Task: estimate the r2SCAN+rVV10 result for the reaction C3H9Si* + H2 → C3H10Si + H* at a full inhibitor layer of chlorotrimethylsilane (bound by SiMe3Cl + H* → SiC3H9* + HCl; 2.7 per nm²) on amorphous Al2O3 with 7.2 OH per nm² (1.11 nm² cell) (remark: one patch of a glass that a learned potential made; the slab has a lower form).
Answer: partial charge of the reacting O atom at the transition state from Bader analysis -1.56 e and partial charge of the reacting Si atom at the transition state from Bader analysis 2.98 e

Task: estimate the r2SCAN+rVV10 result for the etch step (*NH)2(*O)SiF + HCl(g) → (*NH)2SiClF + *OH (HCl breaking the Si-O back bond; NH in place of two of the site's O neighbours) on hydroxylated (101) face of α-cristobalite (SiO2) bearing 4.9 Q³ silanols per nm² (1.63 nm² supercell) (remark: charges from the smooth valence density).
Answer: net atomic charge of the reacting O in the TS from Bader analysis -1.57 e, net atomic charge of the reacting Si in the TS from Bader analysis 3.13 e, net atomic charge of the reacting Cl in the TS from Bader analysis -0.71 e and net atomic charge of the reacting H in the TS from Bader analysis 0.69 e

Task: estimate the r2SCAN+rVV10 result for the reaction O-H* + HfCp2Me2 → O-Hf(C5H5)2Me* + CH4 (HfCp2Me2 = bis(cyclopentadienyl)dimethylhafnium) at a full inhibitor layer of aniline (bound by aniline + OH* → C6H6N* + H2O; 4.2 per nm²), less one molecule per cell, on amorphous HfO2 with 6.7 OH per nm² (1.19 nm² cell) (remark: one patch of a glass that a learned potential made).
Answer: partial charge of the reacting O atom at the transition state from Bader analysis -1.28 e, partial charge of the reacting H atom at the transition state from Bader analysis 0.50 e, partial charge of the reacting Hf atom at the transition state from Bader analysis 2.23 e and partial charge of the reacting C atom at the transition state from Bader analysis -0.41 e

Task: estimate the r2SCAN+rVV10 result for the reaction O-H* + O-Zr(NEtMe)3* → (O)2Zr(NEtMe)2* + HNEtMe (later ligand exchange; following O-H* + Zr(NEtMe)4 → O-Zr(NEtMe)3* + HNEtMe; the grafted Zr is bonded to two O of the surface) on hydroxylated (-111) surface of monoclinic ZrO2, bearing 4.5 bridging OH groups per square nanometre (surface cell area 1.33 nm²).
Answer: QTAIM (Bader) charge of the reacting O atom at the transition state -1.30 e, QTAIM (Bader) charge of the reacting H atom at the transition state 0.56 e and QTAIM (Bader) charge of the reacting N atom at the transition state -1.24 e